compound & space group & system & method & remark & result \\
\hline
C26H18N4Ni & Cmc21 & at 2 GPa & HSE06 & - & calculated smallest direct gap 2.105 eV \\
LaAg₂BiO₂Se₂ & P4mm, no. 99 & - & SevenNet-0 (machine-learned potential) & without LO-TO splitting & ω_max(Γ) 400 1/cm \\
SrCaIrRh₃ & R3m, no. 160 & under biaxial strain of +1% in the (112̄0) plane & PET-MAD-S 1.6 (machine-learned potential) & - & volume per atom 18.6 Å^3/atom \\
ZrMn₆AlIn₃Sn₂ & P6̄m2, no. 187 & in the ferromagnetic phase & PBEsol & - & volume per atom 16.2 Å^3/atom \\